Calculated properties

compound & system & method & Hf–F separation for the bond that undergoes scission in the reaction [angstrom] & MBO(Hf–F) for the bond broken during the reaction & H–Cl separation for the bond that undergoes scission in the reaction [angstrom] & MBO(H–Cl) for the bond broken during the reaction & r(Hf–Cl) for the bond made in the reaction [angstrom] & Mayer bond order of the Hf–Cl bond formed in the reaction \\
\hline
post-reactive complex in the gas-phase reaction of HfCl3F with HCl to give HfCl4 and HF & S = 0 & ωB97X-D3(BJ) & 2.46 & 0.21 & 2.30 & 0.07 & 2.38 & 0.98 \\